First-principles data

1. Th₂Mo₂C₃ in C2/m: DFT (r2SCAN) density ρ 10.29 g/cm³, energy relative to competing phases -68 meV/atom, cohesive energy per atom 6.95 eV/atom, total density of states (TDOS) at EF 0.32 per eV per atom
2. Li₅CrF₇ in P1: r²SCAN+U density ρ 2.91 g/cm³, energy relative to competing phases 63 meV/atom
3. CaGe₂As₂ in R3̄m: DFT (r2SCAN) density ρ 4.94 g/cm³, energy relative to competing phases 107 meV/atom, cohesive energy per atom 3.59 eV/atom, total density of states (TDOS) at EF 0.03 per eV per atom
4. WAlGe in P3212: DFT (r2SCAN) density ρ 10.53 g/cm³, energy relative to competing phases 18 meV/atom, cohesive energy per atom 5.22 eV/atom, total density of states (TDOS) at EF 0.58 per eV per atom
5. BaRe₂O₈ in P3̄m1: DFT (r2SCAN) density ρ 5.17 g/cm³, energy relative to competing phases 39 meV/atom, cohesive energy per atom 5.79 eV/atom [expt.: BaRe2O8 (phase not stated): density = 5.91 g/cm³]
6. BaNH in R3m: DFT (r2SCAN) density ρ 4.86 g/cm³, energy relative to competing phases 40 meV/atom, cohesive energy per atom 3.75 eV/atom
7. BaZn₇S₈ in P4̄m2: DFT (r2SCAN) density ρ 4.29 g/cm³, energy relative to competing phases 28 meV/atom, cohesive energy per atom 3.37 eV/atom
8. K₂CuCl₃ in Pnma: r²SCAN+rVV10 density ρ 2.75 g/cm³, energy relative to competing phases 0 meV/atom, cohesive energy per atom 3.39 eV/atom
9. NaTlBi2 in I4/mmm: r²SCAN+rVV10 density ρ 9.08 g/cm³, cohesive energy per atom 2.33 eV/atom, total density of states (TDOS) at EF 0.365 per eV per atom
10. CsCd₂As₂ in I4/mmm: DFT-PBEsol density ρ 6.09 g/cm³, total density of states (TDOS) at EF 0.48 per eV per atom
11. HfTe in P6̄m2: DFT-PBEsol density ρ 11.21 g/cm³, total density of states (TDOS) at EF 0.08 per eV per atom
12. 211 MAX phase V₂AlC: r²SCAN+rVV10 density ρ 4.97 g/cm³, energy relative to competing phases -41 meV/atom, cohesive energy per atom 5.93 eV/atom, total density of states (TDOS) at EF 0.58 per eV per atom [expt.: density = 4.87 g/cm³ (theoretical density from lattice parameters)]
13. WO₃ in P6mm: r²SCAN+D4 density ρ 6.37 g/cm³, energy relative to competing phases 27 meV/atom [expt.: WO3 (monoclinic, P21/c): density = 7.2 g/cm³]
14. Hf2NF2 in P-3m1: r²SCAN+rVV10 density ρ 10.93 g/cm³, energy relative to competing phases 350 meV/atom, cohesive energy per atom 6.54 eV/atom, total density of states (TDOS) at EF 0.20 per eV per atom
15. Ba3Pd2 in R-3m: DFT (r2SCAN) density ρ 4.97 g/cm³, energy relative to competing phases 43 meV/atom, cohesive energy per atom 3.33 eV/atom, total density of states (TDOS) at EF 0.39 per eV per atom
16. MgPtBi in F4̄3m: r²SCAN+rVV10 density ρ 10.66 g/cm³, energy relative to competing phases 12 meV/atom, cohesive energy per atom 4.07 eV/atom, total density of states (TDOS) at EF 0.37 per eV per atom
17. CdGe₅Te₆ in P3m1: r²SCAN+rVV10 density ρ 6.08 g/cm³, energy relative to competing phases 57 meV/atom, cohesive energy per atom 3.14 eV/atom
18. SrPdAs in P2₁3: r²SCAN+rVV10 density ρ 6.26 g/cm³, energy relative to competing phases 64 meV/atom, cohesive energy per atom 4.17 eV/atom, total density of states (TDOS) at EF 0.14 per eV per atom
19. Zr₃FeAl₃Ge₂ in P6̄2m: DFT (r2SCAN) density ρ 6.03 g/cm³, cohesive energy per atom 5.10 eV/atom, total density of states (TDOS) at EF 0.461 per eV per atom
20. Li₄NiZnSi₂ in P4̄m2: DFT-PBE density ρ 3.43 g/cm³, energy relative to competing phases 6 meV/atom, cohesive energy per atom 3.01 eV/atom, total density of states (TDOS) at EF 0.30 per eV per atom
21. Zr₄Ni₄Sn₃Sb in P4̄3m: DFT (r2SCAN) density ρ 7.84 g/cm³, energy relative to competing phases -9 meV/atom, cohesive energy per atom 5.23 eV/atom, total density of states (TDOS) at EF 0.27 per eV per atom
22. NiPdSi in P6̄2m: DFT (r2SCAN) density ρ 8.60 g/cm³, energy relative to competing phases 41 meV/atom, cohesive energy per atom 5.08 eV/atom, total density of states (TDOS) at EF 0.23 per eV per atom
23. PbPoF₆ in R3̄: r²SCAN+rVV10 density ρ 6.08 g/cm³, energy relative to competing phases 119 meV/atom, cohesive energy per atom 3.75 eV/atom
24. RbK₂Si₃B₂O₁₀Cl in P1: DFT (r2SCAN) density ρ 2.93 g/cm³, cohesive energy per atom 5.80 eV/atom